Calculated properties

## Pt2 Ru3 (space group I4/mmm, tetragonal)
r2SCAN results
density of states within about 0.4 eV of the Fermi level: 1.044 states/eV per atom

## 2H-niobium diselenide, I at the Se position (I_Se), substitution level 1/16
MS0 results
remark: doubtful: the cells may differ in a second way, such as a distortion that only some of them made, so their differences needn't come from the stated change
density of states within about 0.4 eV of the Fermi level: 0.563 states/eV per atom